Computed values

bixbyite In2O3, Er on In's site, C2-symmetric In site, charge +2, no free-carrier scattering, 1e20 defects/cm³
functional: PBEsol (partly with r2SCAN force constants) + T-matrix and Boltzmann transport
remark: the same calculation in r2SCAN missed its lab check on dopants that give free carriers; the defect's scattering is probably a little low
average inverse phonon lifetime due to defects at 0.5 THz: 0.097 ns⁻¹
average inverse phonon lifetime due to defects at 1 THz: 1.5 ns⁻¹
average inverse phonon lifetime due to defects at 1.5 THz: 8.8 ns⁻¹
average inverse phonon lifetime due to defects at 2 THz: 37 ns⁻¹
average inverse phonon lifetime due to defects at 3 THz: 100 ns⁻¹
average inverse phonon lifetime due to defects at 4 THz: 86 ns⁻¹